First-principles data

According to r2SCAN, F at the Σ3(111)[1-10] symmetric tilt CTB of fcc Al (substituting for Al, 7.24 solute atoms per nm²) (remark: the solute's site lies off the boundary plane; the solute changed the boundary's structure) has a minimum F–Al separation of 1.84 Å and an expansion normal to the boundary relative to the clean boundary of 0.16 Å.